the reaction cyclo[CH2CHCHCHCHCH]* → C6H6* + H* on Si-terminated Mo3Si(110); r2SCAN+rVV10//rev-vdW-DF2 (remark: not checked against measurements); reaction energy E$_{rxn}$, non-interacting separate adsorbates 0.41 eV